Computed values

orthorhombic BiGaNi2 (Pmn21), -0.8% equibiaxial strain in (001) / MACE-MPA-0 (machine-learned potential) / mean atomic volume 16 A^3/atom
cubic KH (potassium hydride) (Fm-3m) / HSE06@PBE / calculated band-gap energy 4.5 eV